Calculated properties

At the GGA-PBEsol level, the (100) surface of CaRhSb2 (space group P4/nmm) (10.8 Å film) (remark: doubtful) shows an electronic DOS in a window of about ±0.2 eV centered on the Fermi energy of 0.466 states/eV per atom.